First-principles data

According to hybrid DFT (HSE06), calcium trisulfide (CaS$_3$) (Aea2) (fixed SrS$_3$ cell) has a calculated direct gap E$_g$,dir of 2.093 eV.
At the hybrid DFT (HSE06) level, YScAlN3 (P3m1) (-2% uniaxial strain along [0001]) shows a calculated direct gap E$_g$,dir of 2.515 eV.
According to hybrid DFT (HSE06), PbCd2SSe2 (P-3m1) (on the lattice of PbSn2SSe2) has a calculated direct gap E$_g$,dir of 1.379 eV.
At the hybrid DFT (HSE06) level, FrAu$_2$CuSe$_2$ (C2/m) (uniaxial strain ∥ [010]: -1%) shows a calculated direct gap E$_g$,dir of 2.438 eV.
At the PBEsol+SOC level, Al$_4$GaInP$_6$ (P3m1) ((0001)-plane biaxial strain: -2%) shows a calculated direct gap E$_g$,dir of 1.526 eV.
According to hybrid DFT (HSE06), BeCd$_2$S$_3$ (I$\bar{4}$m2) has a calculated direct gap E$_g$,dir of 2.716 eV.
According to B1WC, RbKO$_2$ (C2/c) (+2.25% [001] uniaxial strain, lateral dimensions fixed) has a calculated direct gap E$_g$,dir of 3.613 eV.
According to DFT (PBEsol), InGaSSe2 (Cc) (-0.5% biaxial strain in the (010) plane) has a calculated direct gap E$_g$,dir of 0.983 eV.
At the DFT (PBEsol) level, Na$_2$CaCd$_2$Te$_4$ (C2/m) shows a calculated direct gap E$_g$,dir of 1.039 eV.
At the hybrid DFT (HSE06) level, Mg$_2$Bi$_3$As (C2) shows a calculated direct gap E$_g$,dir of 0.707 eV.
At the DD-RSH-CAM level, Al$_2$NP (Pmc2$_1$) shows a calculated direct gap E$_g$,dir of 1.603 eV.
At the DFT (r2SCAN) level, Si$_{13}$C (I$\bar{4}$m2) (fixed Ge$_{13}$C cell) shows a calculated direct gap E$_g$,dir of 0.264 eV.
According to hybrid DFT (HSE06), CdMg5S5Se (P3m1) has a calculated direct gap E$_g$,dir of 3.283 eV and a hole effective mass (harmonic mean over directions) of 0.702 m0.
At the hybrid DFT (HSE06) level, sodium peroxide (NaO) (Cmce) shows a calculated direct gap E$_g$,dir of 4.694 eV.
According to PBEsol+D3, B$_2$NP (Pmn2$_1$) (uniaxial strain ∥ [010]: -2.25%) has a calculated direct gap E$_g$,dir of 0.625 eV.
According to vdW-DF2, TiFeCoAl (F$\bar{4}$3m) (remark: doubtful: the gap is so narrow that the bands may be crossed or inverted) has a calculated direct gap E$_g$,dir of 0.111 eV.